2H-SiC, B4-type starting model by DFT (PBEsol) => elastic constant C33 545.2 GPa, elastic constant C44 150.0 GPa, energy relative to the P63mc structure 3.36 meV/atom, Poisson's ratio (Hill average) 0.174, Vickers hardness (empirical estimate) 27.88 GPa, longitudinal speed of sound in a polycrystal 12.07 km/s; vs measured: SiC (phase not stated): Poisson's ratio 0.17 (dense ceramic), Knoop hardness 23.54 GPa, longitudinal speed of sound 12200 m/s (ceramic, density 3.1 g/cm3, acoustic microscopy pulse echo)